Calculated properties

Within HISS + transition-state theory with r2SCAN prefactors, oxygen vacancy, amorphous InGaZnO₄, 3 K/ps cooling (168-atom sample no. 7) (remark: a learned potential made the glass; not checked against measurements) is found to have a log10 of the defect diffusion coefficient in cm²/s at 100 °C, with the Fermi level at the CBM and trapping at charge 0 of -33.9, a log10 of the defect diffusion coefficient in cm²/s at 200 °C, with the Fermi level at the CBM and trapping at charge 0 of -27.0, a log10 of the defect diffusion coefficient in cm²/s at 300 °C, with the Fermi level at the CBM and trapping at charge 0 of -22.4 and a log10 of the defect diffusion coefficient in cm²/s at 400 °C, with the Fermi level at the CBM and trapping at charge 0 of -19.2.
The reaction HfCl4 → HfCl4* (between the inhibitors) at a full inhibitor layer of butyl(dimethylamino)dimethylsilane (bound by SiMe2(nBu)(NMe2) → SiC8H20N* + ½ H2; 2.0 per nm²), less one molecule per cell, on pristine W(110) (1.48 nm² cell) was studied in rev-vdW-DF2//r2SCAN+rVV10 (remark: not checked against measurements; the top may be a constrained point on the way into the layer), where its transition-state energy relative to the separated reactants equals -0.38 eV and its barrier height measured from the adsorbed state equals 0.13 eV.
grain-boundary Sc in fcc Rh, S11 (113)[11̄0] symmetric tilt boundary (substituting for Rh 1.3 Å from the boundary plane, one solute atom per 0.84 nm²) was studied in DFT (r2SCAN) (remark: this method missed its lab check), where its E_seg relative to a substitutional site in bulk Rh (negative if bound) equals -0.14 eV.
the aqueous Ge(SiH₃)F₂-SiH₃ + OH⁻ reaction (Ge–Si cleavage, SiGe cluster model) (3 further explicit waters, etchant at 1 mol/L, associative path) was studied in ωB97M-V/SMD//B3LYP-D4 (remark: this method missed its lab check; ωB97M-V's barriers for Ge and SiGe are far above those from measured etch rates), where its gas-phase electronic energy component of the Gibbs free energy of activation at 25 °C equals 136.8 kJ mol⁻¹, its continuum solvation component of the Gibbs free energy barrier at 25 °C equals 11.0 kJ mol⁻¹, its contribution of the zero-point energy change to the free energy of activation at 25 °C equals -22.8 kJ mol⁻¹, its thermal enthalpy contribution to the Gibbs free energy of activation at 25 °C equals 2.2 kJ mol⁻¹ and its ΔG‡ − ΔH‡ at 25 °C (entropic term, −TΔS‡) equals -7.6 kJ mol⁻¹.
a free-standing (011) slab of polar orthorhombic (Pca21) HfO₂ with 3 cation layers (polar axis c, bare, faces named by its polarization as cut) was studied in r2SCAN+rVV10 (remark: not checked against measurements; the film left that phase as it relaxed, and what it became depends on the search), where its layer-averaged bond length for cation layer 1 (layer 1 at the positive polar face) equals 2.047 Å, its layer-averaged bond length for cation layer 2 (layer 1 at the positive polar face) equals 2.092 Å and its layer-averaged bond length for cation layer 3 (layer 1 at the positive polar face) equals 2.051 Å.
rock salt Zn0.67Mg0.33O with uncompensated vacancies on 6.25% of the O sites (stress-free, one quasi-random Zn32Mg16O45 cell) was studied in DFT (r2SCAN) (remark: not checked against measurements), where its lattice parameter a equals 4.236 Å.
Within r2SCAN + transition-state theory with r2SCAN vibrations, the Ti vacancy on Si-terminated C49 TiSi2(021) (ideal cut) (remark: this method missed its lab check on pure metals' adatoms; its lowest form is Si vacancy plus Ti vacancy plus Si adatom; a lower path may exist; another, rearranged cut of this plane is lower; this ideal face wouldn't be stable in equilibrium) is found to have a log10 D of the defect itself, not weighted by its concentration, in cm²/s at 300 °C across [100] of -27.3, a lg(δD) for surface mass transport, δD in cm³/s, T = 100 °C, across [100], stoichiometric crystal of -58.6, a lg(δD) for surface mass transport, δD in cm³/s, T = 300 °C, across [100], stoichiometric crystal of -40.8 and a lg(δD) for surface mass transport, δD in cm³/s, T = 400 °C, across [100], stoichiometric crystal of -35.8.
A Si atom (bonded to H and 3 Cl, and to N of the surface) of intact adsorbed SiHCl3 on Si(100)-(2×1) with every dimer capped by one NH₂ and one H, the NH₂ groups aligned on one side of the row (coverage 0.85 per nm²) was studied in HSE06 ΔSCF on r2SCAN+rVV10 geometries (remark: its lab check passed, but had no case like this), where its Si 2p3/2 XPS binding energy referred to the vacuum level of the surface before adsorption and calibrated to a single measured peak equals 106.78 eV and its Si 2p3/2 core-level shift with respect to the substrate line equals 3.43 eV.
Within rev-vdW-DF2, *Al(CH₃)F → *Al(CH₃) + *F on the Al/Ni-terminated NiAl(110) facet (remark: this method puts whole depositions too far uphill) is found to have a reaction energy E_rxn, non-interacting separate adsorbates of 0.78 eV.
Within r2SCAN + transition-state theory with a kT/h prefactor, oxygen vacancy near the a-HfO₂/a-InGaZn₄O₇ interface (6.6 Å into the amorphous InGaZn4O7 from interface 2, total charge +1, reaction: H in the O vacancy → the vacancy + H on a nearby anion) (remark: one path at one site in one model; an end point may not be fully relaxed; the products have a lower arrangement; not checked against measurements) is found to have a log10 k_−1 (k_−1 in s⁻¹, reverse step, ZPE-corrected) at 125 °C of 3.8 and a log10 k_−1 (k_−1 in s⁻¹, reverse step, ZPE-corrected) at 400 °C of 7.7.
Ru(chd) adsorbed on Ru(0001) (chd: 1,3-cyclohexadiene) was studied in optB88-vdW//rev-vdW-DF2 (remark: the same calculation in rev-vdW-DF2 missed its lab check), where its formation energy relative to Ru(s), CH₄(g) and H₂(g) equals 5.49 eV.
Within DFT-PBEsol, the band of the skeletal bend at CH bonded to two C and Ru (mixed with the antisymmetric Ru-C stretch of CH bonded to two C and Ru; one mode per cell) at the reacting site after the step O-H* + Ru(EtCp)(dmpd) → O-Ru(EtCp)* + Hdmpd (dmpd = 2,4-dimethylpentadienyl) on α-cristobalite SiO2(101) with 4.9 single silanols per nm² (1.6 nm² cell) (remark: not checked against measurements; the product may have lower forms; rough, from few k-points) is found to have an in-plane infrared intensity Ix + Iy per cell of 0.5 km/mol.